Simulation summary

compound; space group; case; method; harmonic wavenumber shift Δν for ¹⁵N-for-¹⁴N substitution at one nitrogen atom 1.63 Å from the defect's beryllium [cm^-1]
wurtzite GaN; P63mc; In on Ga's site next to interstitial Be, charge +2, Cs symmetry, local vibrational mode: the highest of 5, mainly a stretch of N-Be; r2SCAN; -7.5